DFT results

[r²SCAN+D4] SbSiTe3 in R-3: bulk modulus = 23 GPa